Calculated properties

Compound & Symmetry & Case & Theory & Average volume per atom [Å3/atom] \\
\hline
Co4Cu3 & I4/mmm & - & EAM (force field) & 11.4 \\
Cs$_2$LiRhF$_6$ (cesium lithium rhodium fluoride) & Fm$\bar{3}$m & - & GGA-PBEsol & 15.3 \\
CdZnCsBO$_3$Cl$_2$ & R3 & - & HSE & 25.3 \\
Rb2MoOCl5 & I4mm, no. 107 & - & HSE & 28.7 \\
PbHgS$_2$ (lead mercury sulfide) & Amm2 & pressurized to 4 GPa & r2SCAN+rVV10 & 21.9 \\
ScMnAl intermetallic & Imma & - & MACE-MPA-0 (machine-learned potential) & 16.6 \\
RuCu3Al6 & P3m1 & - & HSEsol & 14.7 \\
SrGeBr$_6$ & R$\bar{3}$m & - & SOGGA & 35.5 \\